We ran HSE06-D3(BJ)//r2SCAN+rVV10 on the reaction OH* + Si(OH)(OtBu)3 → C12H27O4Si* + H2O (Si(OH)(OtBu)3 = tris(tert-butoxy)(hydroxy)silane) at a full inhibitor layer of (dimethylamino)trimethylsilane (bound by SiMe3(NMe2) + H* → SiC3H9* + C2H7N; 2.8 per nm²), less one molecule per cell, on amorphous SiO2 with 4.1 OH per nm² (1.45 nm² cell) (remark: not checked against measurements; one patch of a glass that a learned potential made; the slab has a lower form) and found that its saddle-point energy relative to the isolated reactants is 0.65 eV, its activation energy from the adsorbed state is 1.65 eV, its ΔE‡ shift of the TS level by the inhibitor (inhibited − uninhibited, best site on each) is 0.72 eV, its reaction energy from the separated reactants to the adsorbed products is 0.08 eV and its overall energy change of reaction from isolated reactants to isolated products is 0.27 eV. We ran transition-state theory on optB88-vdW//r2SCAN+rVV10 on the reaction C2H3O2* + H2 → AcOH + H* at a full inhibitor layer of acetic acid (bound by AcOH + OH* → C2H3O2* + H2O; 4.1 per nm²) on amorphous MoO3 with 4.1 OH per nm² (a model of molybdenum's native oxide) (1.46 nm² cell, gas at 10 Pa) (remark: r2SCAN+rVV10 missed its lab check on layers' densities and losses; an upper limit; from a constrained structure, not a true saddle; one patch of a glass that a learned potential made; the reference surface relaxed to a lower form; with estimated vibrations) and found that its Arrhenius Ea of the reaction from the adsorbed state at 250 °C is 1.45 eV, its log10 of the surface reaction rate constant relative to the adsorbed state, k in s⁻¹, T = 250 °C is -2.3 and its log10 of the reactive sticking coefficient at 250 °C is -15.0. We ran transition-state theory on r2SCAN+rVV10 on the reaction MoO2Br* + H2 → MoHO2* + HBr on AlN(0001) terminated by 75% Al-NH2 and 25% Al-NH3, following the surface step N-H(s) + MoO2Br2 → N-MoO2Br(s) + HBr (supercell area 1.00 nm², p_gas = 10 Pa) (remark: not checked against measurements; an unconfirmed saddle; the adsorbed by-product has given its proton to another atom; the polar slab has an unscreened field; the precursor's own reaction is doubtful; with estimated vibrations) and found that its log10 of the reverse rate constant in s⁻¹ at 250 °C is 12.0. We ran transition-state theory on optB88-vdW//r2SCAN+rVV10 on tricarbonyl(trimethylenemethane)ruthenium adsorbed on a full inhibitor layer of 1-hexene (bound by BuCHCH2 → C6H11* + ½ H2; 2.7 per nm²), less one molecule per cell, on bare Cu(111) (1.48 nm² cell) (remark: not checked against measurements; the inhibitors move aside, over an unknown barrier; with estimated vibrations) and found that its Arrhenius activation energy of molecular desorption at 250 °C is 0.55 eV, its log10 of the first-order rate constant for molecular desorption in s⁻¹ at 150 °C is 11.5 and its log10 of the first-order rate constant for molecular desorption in s⁻¹ at 250 °C is 12.8.